- CuAu-ordered GaP0.5As0.5, +1% axial strain in the [001] direction: GFN1-xTB (tight binding) average volume per atom 23.3 Å³ per atom
- HgLiP (F-43m, no. 216), biaxial ε_∥ = +3%, (111) plane: DFT (PBE) a 6.251 Å, density 6.495 g/cm^3, average distance from each atom to its closest neighbor 2.648 Å, minimum first-shell distance around Hg 2.656 Å, maximum distance from Hg to its first-shell neighbors 2.724 Å, perpendicular strain ε_⊥ along the (111) normal -1.634 %
- HfZrO4 (I-4m2), +4.5% shear strain between [110] and [001]: PET-OMat-S (machine-learned potential) strain energy 2.449 meV atom⁻¹, σ_shear 1.171 GPa
- GaInO7Zn4 (P63/mmc, no. 194), biaxial ε_∥ = +2.4%, (0001) plane: DFT (PBE) perpendicular strain ε_⊥ along the (0001) normal -2.038 %
- ordered W0.25Mo0.75S2 (P-6m2, no. 187): DFT (PBE) calculated energy gap 0.89 eV
- MoNb7 (Pm-3, no. 200): PET-MAD-S 1.6 (machine-learned potential) (remark: without LO-TO splitting) maximum zone-center phonon frequency (no LO-TO splitting) 237 cm^-1
- WCoGe (P-62m): DFT (PBE) DOS within ~0.2 eV of E_F 0.957 states/eV per atom, spin polarization ratio near the Fermi energy -24.86 %, maximum local spin moment 0.777 Bohr magnetons
- AlC4SiTa6 (P-6m2, no. 187): PET-OMAD-S (machine-learned potential) bulk modulus B_0 222 GPa
- AlCu2Ni (F-43m, no. 216): revPBE calculated energy gap 0.00 eV
- In2GaAl3N6 (Cm), -1.2% uniaxial strain along [100]: PET-MAD-S 1.6+D3(BJ) (machine-learned potential) average volume per atom 12.0 Å³ per atom
- NbO6Sr2Ti (P4/mmm, no. 123), biaxial ε_∥ = -2%, (001) plane: PET-OMat-S (machine-learned potential) average volume per atom 12.7 Å³ per atom
- cubic BaO3Ti (Pm-3m, no. 221): r2SCAN meta-GGA (remark: doubtful: it includes the strain energy of another functional's geometry) relative total energy (Amm2 phase taken as zero) 2.28 meV atom⁻¹
- C6Si5Sn (R3, no. 146), -0.75% axial strain in the [1-100] direction: DFT (PBE) average volume per atom 11.3 Å³ per atom
- S4VW (P-6m2, no. 187), +0.5% axial strain in the [1-100] direction: PBE+D3(BJ) DOS within ~0.2 eV of E_F 0.305 states/eV per atom, spin polarization ratio near the Fermi energy -38.44 %, maximum local spin moment 0.698 Bohr magnetons, strain energy 0.233 meV atom⁻¹, uniaxial stress (tension positive) 1.025 GPa
- AlBN2 (P-6m2, no. 187): DFT (PBE) electron effective mass 0.55 m₀
- AlCNi3 (Pm-3m, no. 221), +1.5% axial strain in the [110] direction: rev-vdW-DF2 DOS within ~0.2 eV of E_F 0.412 states/eV per atom
- MoSSe, nanosheet: HSE06 hybrid DFT calculated minimum direct band gap 2.257 eV
- HfTiSi2O8 (I-4m2), on the lattice of HfZrSi2O8: DFT (PBE) (remark: doubtful) electron effective mass 3.84 m₀
- InOCl, sheet, +2.4% biaxial strain in its plane: DFT (PBE) (remark: without LO-TO splitting) maximum zone-center phonon frequency (no LO-TO splitting) 536 cm^-1
- Si4TiW2Zr (Pmm2, no. 25): DFT-LDA DOS within ~0.2 eV of E_F 0.414 states/eV per atom
- In2PbP2 (Cmcm), +0.8% uniaxial strain along [100]: DFT (PBE) (remark: doubtful: the k-mesh, or the interpolation on it, may be too coarse) DOS within ~0.2 eV of E_F 0.304 states/eV per atom
- CrGdGe3 (P63/mmc, no. 194): DFT (PBEsol) average volume per atom 17.5 Å³ per atom
- CdMgC2S6 (R-3), +0.5% biaxial strain in the (0001) plane: PET-MAD-S 1.6 (machine-learned potential) average volume per atom 19.4 Å³ per atom
- ordered W0.5Mo0.5O3 (Pmm2, no. 25), biaxial ε_∥ = +1%, (010) plane: PET-OMat-S (machine-learned potential) average volume per atom 14.6 Å³ per atom